HSE06 hybrid DFT predicts that a neutral vacant Pt site (Vac(Pt)) (next to 2 Mg, 8 Pt and 2 Sn) in Mg-Pt-Sn compound MgPt6Sn [#123] (32-atom supercell, elemental reference states) (remark: doubtful: it includes the strain energy of another functional's geometry) has an energy of formation of 1.51 eV. MACE-MPA-0 (machine-learned potential) gives a neutral Pt-on-Rh antisite in ScRh2PtB [P4/mmm] (30-atom cell, from the pure elements) an energy of formation of 0.13 eV. r2SCAN+rVV10 predicts that neutral antisite Pt on the Fe sublattice (Pt(Fe)) in Cr-Fe-Pt compound Cr2FePt9 [#123] (48-atom supercell, elemental reference states) (remark: doubtful: it includes the strain energy of another functional's geometry) has an energy of formation of 1.31 eV. HSE06 hybrid DFT gives a neutral vacant Si site (Vac(Si)) in lanthanum palladium aluminum silicide (LaPd2Al4Si) [#129] (32-atom supercell, elemental reference states) (remark: doubtful: it includes the strain energy of another functional's geometry) an energy of formation of 2.37 eV. PET-OMat-S (machine-learned potential) predicts that a neutral vacant Zr site (Vac(Zr)) (4-fold site) in Zr4SiC2 [#11] (28-atom supercell, elemental reference states) has an energy of formation of 5.42 eV. r2SCAN+rVV10 gives a neutral vacant P site (Vac(P)) (9-fold site) in niobium cobalt phosphide (NbCoP) [#157] (27-atom supercell, elemental reference states) an energy of formation of 2.55 eV. HSE06 hybrid DFT predicts that a neutral Ag vacancy in La5Ag2Zn [I4/mcm] (32-atom cell, from the pure elements) (remark: doubtful: it includes the strain energy of another functional's geometry) has an energy of formation of 1.02 eV. vdW-DF gives a neutral vacant Ba site (Vac(Ba)) in Ba2CN2Br2 [#12] (28-atom supercell, elemental reference states) (remark: doubtful: it includes the strain energy of another functional's geometry) an energy of formation of 8.30 eV.